- CsLaIn<sub>2</sub>Br<sub>6</sub> (R3): PBE0 calculated widest gap near the Fermi level 4.198 eV, calculated gap between filled and empty levels 4.198 eV